Simulation summary

Formula & Case & Method & Ground-state Bader charge of F [e] & Bader charge of F with the core hole (hole charge included) [e] & Gain in QTAIM electron population of the adsorbate due to the core hole (exaggerates the charge transfer) \\
\hline
bare TiN(100) surface & F atom (bonded to C, and to Ti of the surface) of intact adsorbed CF3, surface coverage 0.86 nm⁻² & r2SCAN on r2SCAN+rVV10 geometries & -0.67 & 0.01 & 0.37 \\